First-principles data

* fluorine substituting for oxygen in amorphous indium gallium zinc oxide (In:Ga:Zn = 3:1:2), O site coordinated by one Ga (1.88 Å), one Zn (2.01 Å) and two In (2.10, 2.16 Å) in the pristine host, Fermi level at CBM, relative to ½F2 and ½O2: HSE06 (remark: a learned potential made the glass; not checked against measurements; one site in one model; may include the glass's own relaxation) defect formation energy, q = +1 -0.85 eV